Computed values

| crystal | space group | system | method | remark | result |
|---|---|---|---|---|---|
| rhombohedral YSc2AlN4 | R3m, No. 160 | - | GGA-PBEsol | - | volume 11.2 Å³/atom |
| rhombohedral Bi | R-3m | - | r²SCAN+D3(BJ)-ATM | doubtful | density of states within about 0.2 eV of the Fermi level 0.056 states/eV per atom |
| rhombohedral PbSnSeTe | R3m, No. 160 | (11-20) facet, 4.5 Å film | GGA-PBEsol | - | ionization energy 4.79 eV |
| trigonal In3PAsSb | P3m1, No. 156 | neutral antimony monovacancy (VSb), 24-atom cell | PBE+D3(BJ) | doubtful | net spin moment of the cell 0.330 μB; largest spin moment on one atom 0.075 μB |